DFT results

Q: What does rev-vdW-DF2 give for the band of the torsion of OH bonded to Si (2 modes per cell) at the reacting site before the step Hf-O-H* + SiCl4 → Hf-O-SiCl3* + HCl (earlier: HfCl4 binds at O-H and loses Cl as HCl, then H2O replaces the grafted group's Cl with OH, releasing HCl (three times)) on (101) surface of α-cristobalite SiO$_{2}$ with 4.9 Q³ silanols/nm² (1.6 nm² supercell) (remark: such values missed their lab check in r2SCAN+rVV10)?
A: The harmonic wavenumber (intensity-weighted mean) is 807 cm-1.

Task: estimate the HSE06 result for the fluorine-on-oxygen substitutional defect in amorphous indium-gallium-zinc oxide (In:Ga:Zn molar ratio of 2:1:1) (Fermi energy at the conduction band edge, ½F$_{2}$ and ½O$_{2}$ reference states, O site formerly bound to Ga (1.79 Å), Zn (1.93 Å), In (2.08 Å)) (remark: a learned potential made the glass; not checked against measurements; one site in one model).
Answer: formation energy (charge +1) -1.02 eV and formation energy (charge -1) 1.57 eV

Q: What does r2SCAN+rVV10 give for the reaction [C2H4S2]H* + Ru(EtCp)2 → [C2H4S2]Ru(EtCp)* + EtCpH (Ru(EtCp)2 = bis(ethylcyclopentadienyl)ruthenium) at a full inhibitor layer of 1,2-ethanedithiol (bound by ethanedithiol → C2H5S2* + ½ H2; 3.2 per nm²) on bare Ru(0001) slab (1.57 nm² surface unit cell) (remark: not checked against measurements; other bonds change too)?
A: The reaction energy (from the separated reactants to the separated products) is -1.23 eV.

Q: What does r2SCAN+rVV10 give for cobalt cluster (n = 5) on a bare TiN(100) substrate (no reaction with the surface) (remark: this method missed its lab check)?
A: The energy of the heaped or upright form less the flat-lying form is -0.73 eV.

Task: estimate the r2SCAN+rVV10 on rev-vdW-DF2 geometries result for an ordered monolayer of the sulfonic acid C4H10O3S (R-SO3H → RSO3* + ½ H2, R = butyl) on bare Cu(111) (5.21 molecules per nm², 2 per cell) (remark: not checked against measurements).
Answer: reaction energy per molecule (from the uncoated surface and the gas, negative if favourable) -1.48 eV and work function of the uncoated surface 4.95 eV

Q: What does r2SCAN give for β-Ga$_{2}$O$_{3}$ (C2/m) with 4.17% Nb occupancy of the Ga sublattice (N_Nb = 1.6×10²¹ cm⁻³) (neutral dopants periodically arranged on C$_{s}$ sites with 6-fold oxygen coordination, undoped lattice constants from r2SCAN, SOC omitted) (remark: not checked against measurements; dopant states pin the Fermi level, so the carrier count is an estimate)?
A: The mean energy of the lowest majority-spin Nb d level in the conduction band (above the valence band edge) is 3.23 eV, the bottom of the lowest majority-spin Nb d level in the conduction band (above the valence band edge) is 3.17 eV, the top of the lowest majority-spin Nb d level in the conduction band (above the valence band edge) is 3.27 eV, the filling of the lowest majority-spin Nb d level in the conduction band is 100 % and the share on Nb of the lowest majority-spin Nb d level in the conduction band is 80 %.

Task: estimate the ωB97M-V//r2SCAN+rVV10 result for the ligand transfer F* + SiHCl(CH3)2 → H* + SiFCl(CH3)2, which hands H to the added Al atom (originally bonded to 5 F) on α-AlF3(01-12) with one added AlF3 unit (1.92 nm² cell) (remark: r2SCAN+rVV10 missed its lab check on barriers; a lower path may exist; the barrier may be largely the molecule's release from another site).
Answer: activation barrier (from the adsorbed state) 2.03 eV, transition-state energy (relative to the separated reactants) 0.95 eV, reverse barrier (from the adsorbed products) 2.05 eV and overall barrier (largest rise from any state to a later one, desorption included) 2.03 eV

Task: estimate the LAK on r2SCAN geometries result for a Ga atom (bonded to 4 O; to 5 O without the defect; 2.11 Å from the defect) at an O vacancy (charge +2; the missing O was bonded to 4 Ga; nearest metals Ga at 2.1 Å, Ga at 2.1 Å, Ga at 2.1 Å, Ga at 2.2 Å and Ga at 3.3 Å) in amorphous indium gallium oxide with an atomic In:Ga ratio of 1:2 (remark: such values missed their lab check; a learned potential made the glass).
Answer: quadrupole coupling C_Q of ⁷¹Ga 18.1 MHz

Task: estimate the ωB97X-D3(BJ) result for gaseous Ir(acac)(C4H6) (name: (acetylacetonato)(butadiene)iridium).
Answer: Ir-O distance (center to ligand) 2.048 Å, shortest Ir-C distance (center to ligand) 2.072 Å, longest Ir-C distance (center to ligand) 2.100 Å, C4H6-Ir-O angle 136 degrees and O-Ir-O angle 88 degrees

Task: estimate the optB88-vdW//rev-vdW-DF2 result for CH$_{3}$CHCH$_{2}$* → CH$_{2}$CHCH$_{2}$* + H* on Mo(321) (remark: the same calculation in rev-vdW-DF2 missed its lab check).
Answer: activation barrier from the adsorbed reactant 0.37 eV and energy of the transition state relative to the gas-phase reactant -1.30 eV

Q: What does harmonic transition-state theory on optB88-vdW//rev-vdW-DF2 give for the reaction Ir(CH3C(O)CC(CH3)O)(CO)2* → Ir(CO)2* + CH3C(O)CC(CH3)O* on Ir(111) (remark: the same calculation in rev-vdW-DF2 missed its lab check on barriers)?
A: The log10 of the forward rate constant in s⁻¹ (200 °C) is 9.6, the log10 of the forward rate constant in s⁻¹ (300 °C) is 10.4, the log10 of the forward rate constant in s⁻¹ (400 °C) is 10.9 and the log10 of the backward rate constant in s⁻¹ (300 °C, per site at unit coverages) is 9.6.

Task: estimate the HSE06 on r2SCAN+rVV10 geometries result for Mg:HfO$_{2}$ in the antipolar Pbca phase, 9.38 cation% Mg, with compensating V_O on 4.69% of O sites (zero stress, one Hf$_{29}$Mg$_{3}$O$_{61}$ special quasirandom structure (SQS)) (remark: not checked against measurements).
Answer: computed band gap (counting any defect levels) 5.79 eV

Task: estimate the ωB97X-D3(BJ) result for gaseous GeBr3I⁺ (doublet, cation of: tribromoiodogermane).
Answer: largest Br-Ge-I angle 113 degrees

Task: estimate the r2SCAN+rVV10 result for monoclinic (P21/c) ZrO2 with Y on 6.25% of the cation sites, Ga on 6.25% of the cation sites and compensating vacancies on 3.12% of the O sites (stress-free, one quasi-random Zr28Y2Ga2O62 cell).
Answer: density 5.710 g/cm³ and effective polar phonon frequency 340 cm-1

Q: What does LDA on PBEsol geometries give for randomly placed interstitial H atoms in cubic wolfram [Im$\bar{3}$m] (defect-to-lattice-site ratio 3.0:100)?
A: The density of states at the Fermi level is 0.50 states/(eV atom).

Q: What does r2SCAN+rVV10 give for aniline adsorbed on β-Si$_{3}$N$_{4}$(0001) (surface groups per nm²: 6.0 Si-H, 6.0 NH) (1.50 nm² surface unit cell)?
A: The shortest distance from the molecule's N to the surface's H is 2.13 Å and the net Bader charge of the adsorbed molecule is 0.04 e.

Q: What does HSE06 ΔSCF on r2SCAN geometries give for a gallium substitutional on zinc in wurtzite zinc monoxide [P6$_{3}$mc] (charge +1, atom: O with 1 Ga at 1.87 Å and 3 Zn at 2.03 to 2.04 Å, 1.9 Å from the defect) (remark: such values missed their lab check)?
A: The core-level O 1s binding-energy shift (relative to the perfect crystal) is 1.09 eV.

Task: estimate the CCSD(T)//PBE0-D3(BJ) result for the gas-phase reaction SeMe(SMe) → SeMe + SMe (remark: not checked against measurements).
Answer: bond dissociation enthalpy at 298 K 230.3 kJ/mol

Task: estimate the ωB97M-V/SMD//B3LYP-D4 result for the aqueous cleavage of the Si-N bond of Si(NHSiH3)2(OH)-NHSiH3 (a cluster model of silicon nitride) by NH2OH (by its O) (explicit solvation by 3 further H2O, 1 mol dm⁻³ etchant, by an associative mechanism) (remark: this method missed its lab check).
Answer: Gibbs energy of the third transition state relative to the separated reactants (Si-N breaks, 25 °C) 37.4 kJ/mol and Gibbs energy of the product complex relative to the separated reactants (25 °C) 1.6 kJ/mol

Task: estimate the r2SCAN-D4/SMD//B3LYP-D4 result for the aqueous oxidation of the Si-Ge bond of Si(OSiH3)2(GeH3)-GeH3 (a cluster model of SiGe under its native oxide) by H2O2 (3 further explicit waters, etchant at 1 mol/L, multistep oxidation) (remark: this method missed its lab check; in ωB97M-V/SMD it lies below a neighboring minimum, so is no barrier from that side).
Answer: Gibbs energy of the first transition state relative to the separated reactants (Si-O forms and H transfer, 25 °C) 54.9 kJ/mol

Task: estimate the HSE06 (partly with r2SCAN force constants) + T-matrix and Boltzmann transport result for yttrium at a substitutional site in elemental silicon-I (+1 charge state, Y displaced from the lattice site on relaxation, without phonon–carrier scattering) (remark: the same calculation in r2SCAN missed its lab check on dopants that give free carriers; rough, as it's largely extrapolated to long waves; rough, as its electronic state depends on the k-points).
Answer: lattice thermal conductivity at 300 K (1e21 defects/cm³) 18.8 W/(m K)

Q: What does r2SCAN on PBEsol geometries give for randomly placed Ti vacancies in cubic titanium(IV) carbide [Fm$\bar{3}$m] (c = 2.9/100 per lattice site, or 6% relative to Ti sites only)?
A: The rough share of the projected density of states at the Fermi level (on Ti) is 53 % and the rough share of the projected density of states at the Fermi level (on C) is 47 %.

Task: estimate the HSE06 on r2SCAN geometries result for an In atom (bonded to 5 O; 3.32 Å from the defect) at interstitial H (charge -1; as H on metal; nearest metals In at 1.9 Å, In at 1.9 Å, In at 2.4 Å, Zn at 2.7 Å and In at 3.0 Å) in amorphous In-Ga-Zn oxide (In:Ga:Zn = 10:1:1) (remark: such values missed their lab check, which had only other elements; a learned potential made the glass; usually not the lowest form at this charge).
Answer: quadrupole coupling C_Q of ¹¹⁵In 204 MHz

Q: What does detailed balance with unit sticking on rev-vdW-DF2 give for Al(CH$_{3}$)$_{3}$* on Al-terminated θ-CuAl$_{2}$(001) (remark: this method missed its lab check on binding energies)?
A: The log10 of the desorption rate constant in s⁻¹ (200 °C) is 7.4, the log10 of the desorption rate constant in s⁻¹ (300 °C) is 9.1 and the log10 of the desorption rate constant in s⁻¹ (400 °C) is 10.2.

Q: What does CCSD(T)//ωB97X-D3(BJ) give for the gas-phase ligand exchange RhCl3 + Zn(C2H5)2 → Rh(C2H5)Cl2 + Zn(C2H5)Cl (remark: not checked against measurements; a ground state's spin is unsure)?
A: The reaction enthalpy at 298 K is -198.5 kJ/mol.

Task: estimate the binary-encounter-Bethe (BEB) theory on Hartree-Fock orbitals with an ωB97M-V threshold result for gaseous ZnH (name: zinc monohydride) (remark: not checked against measurements).
Answer: peak total electron-impact ionization cross section 3.90 Å² and electron energy at the peak of the ionization cross section 61 eV

Task: estimate the r2SCAN+rVV10 result for a free-standing (100) slab of polar orthorhombic (Pca21) HfO$_{2}$ with 8 cation layers (polar along c, each face carrying 2 H$_{2}$O per 25 Å² surface cell) (remark: this method missed its lab check).
Answer: surface energy (mean of both faces, relative to the crystal and free H2O at 0 K) -0.05 J/m² and energy change from the bare film (per H2O taken up, negative if favorable) -1.611 eV

Task: estimate the r2SCAN result for Sb-for-Zr substitution in amorphous Zr$_{61}$Ni$_{39}$ (averaged over sites) (remark: this method missed its lab check; a learned potential made the glass; only 1 site gave a value; sites were chosen for an easy hop of the host's atom).
Answer: activation energy of the vacancy hop relative to Zr's own (barrier difference less binding) 0.12 eV

Q: What does PBEsol give for tungsten cluster containing 5 atoms, supported on silver(111) (putative global minimum, unreacted with the surface) (remark: the same calculation in r2SCAN+rVV10 missed its lab check; rests on an intact structure that is metastable against reacting with the surface)?
A: The binding energy per atom against isolated adatoms (positive if bound) is 3.45 eV, the energy to detach one atom as an isolated adatom is 4.53 eV, the energy per atom relative to the bulk metal is 2.94 eV, the binding energy per atom against free atoms (positive if bound) is 6.20 eV and the energy to split into adsorbed clusters of 3 and 2 atoms is 4.17 eV.

Q: What does HSE06 ΔSCF on r2SCAN+rVV10 geometries give for a Cl atom (bonded to Zr of the surface; accepting an H bond from O; one of 2 alike) of reacted SiH2Cl2 (split into SiH2 (on O) and 2 × Cl (on Zr)) on monoclinic ZrO$_{2}$($\bar{1}$11) hydroxylated to 4.5 bridged OH groups/nm² (surface concentration Γ = 0.75 nm⁻²) (remark: not checked against measurements; other products may be lower)?
A: The core-level Cl 2p3/2 binding-energy shift (relative to Cl bonded to Si in gaseous SiH2Cl2) is -4.20 eV.

Task: estimate the r2SCAN with HSE06 band edges result for an interstitial nickel atom in zinc blende ZnSe [F$\bar{4}$3m] (μ$_{i}$ = μ$_{i}$(pure element) for every species) (remark: a lower state may be missing; not checked against measurements).
Answer: formation energy with Fermi level in mid gap 1.94 eV and most stable charge with Fermi level in mid gap 1 e

Q: What does r2SCAN+rVV10 give for an MFM capacitor of tetragonal (P4mm) BaTiO$_{3}$ (001) with its VN(001) top and bottom electrodes shorted (17 cation planes thick, ending in TiO2, rock-salt VN strained to fit the film, abrupt single-domain model, planes counted from the interface that the polarization points away from) (remark: not checked against measurements)?
A: The mean cation Bader charge in cation plane 13 is 2.29 e, the mean cation Bader charge in cation plane 14 is 1.56 e, the mean cation Bader charge in cation plane 15 is 2.28 e, the mean cation Bader charge in cation plane 16 is 1.57 e and the mean cation Bader charge in cation plane 17 is 2.08 e.